monoclinic Ge1 Pb1 S2 in P21/m / HSE06 hybrid DFT / calculated band gap: 1.06 eV
rhombohedral As1 K2 Pd3 in R-3m / r2SCAN meta-GGA / calculated band gap: 0.00 eV
monoclinic Au1 Sb1 Te1 in C2/c / HSE06 hybrid DFT / calculated band gap: 0.43 eV
tetragonal Bi2 O6 Ti1 Zn1 in I4mm / QSGW / calculated band gap: 3.67 eV
tetragonal H6 Mg2 Sr1 in P4/mmm / HSE06 hybrid DFT / calculated band gap: 3.76 eV
boehmite (AlO(OH)) in Cmc21 / DD-r2SCANH / calculated band gap: 9.56 eV
orthorhombic As1 Co1 Ge1 in Pmn21 / r2SCAN meta-GGA / calculated band gap: 0.00 eV
tetragonal Be1 Cs1 P1 S4 in I-4 / r2SCAN+rVV10 / calculated band gap: 3.13 eV